| Formula | Space group | Case | Method | Remark | Atomic volume [Å³ per atom] |
|---|---|---|---|---|---|
| Hf$_{2}$ZrVN$_{4}$ (hafnium zirconium vanadium nitride) | P$\bar{6}$m2, no. 187 | - | r2SCAN+D3(BJ)-ATM+SOC | - | 10.9 |
| BaHgBiH (barium mercury bismuth hydride) | P4/nmm, no. 129 | - | LDA | - | 23.5 |
| MgAg$_{2}$GeS$_{4}$ | I$\bar{4}$2m, no. 121 | - | SevenNet-l3i5 (machine-learned potential) | - | 23.0 |
| intermetallic TiAuZn | P4mm, no. 99 | - | SOGGA | - | 15.4 |
| ZnAsP | C2 | - | r2SCAN+rVV10 | - | 19.6 |
| ordered PdSe$_{0.5}$S$_{1.5}$ | P$\bar{3}$m1, no. 164 | - | r2SCAN+D3(BJ) | - | 18.0 |
| Zr3Co4Ge4 | Immm | -0.8% biaxial strain in the (001) plane | PET-OMat-S (machine-learned potential) | - | 14.9 |
| Ca$_{2}$MgTe$_{2}$S | Immm, no. 71 | - | PBEsol | - | 26.8 |
| intermetallic TiCuAl$_{2}$ | P4/mmm, no. 123 | - | r2SCAN | - | 14.4 |
| ordered HgTe$_{0.25}$Se$_{0.75}$ | P$\bar{4}$3m, no. 215 | - | PBEsol+D3(BJ) | - | 29.4 |
| CsRb$_{2}$MgBr$_{5}$ (cesium rubidium magnesium bromide) | Immm, no. 71 | - | LDA | - | 34.5 |
| intermetallic Zr$_{2}$VW | R$\bar{3}$m, no. 166 | - | PBEsol | - | 18.1 |
| rhombohedral trinickel carbide | - | +1.2% isotropic strain within the (0001) plane | r2SCAN | - | 9.7 |
| W2N | P63/mmc | - | HSE06 | - | 12.0 |
| Sn$_{4}$Ge$_{2}$Si$_{3}$C$_{3}$ | P1, no. 1 | - | GAM | - | 20.5 |
| TiGeO4 | C2221 | - | rigid-ion Morse (force field) | doubtful | 22.0 |